Simulation summary

At the r²SCAN level, D019 WIr3(20-21) shows a surface formation energy of 3.19 J m-2. According to r²SCAN, rhombohedral CaCu3MnRu3O12(10-11) in R-3 has a surface formation energy of 1.47 J m-2.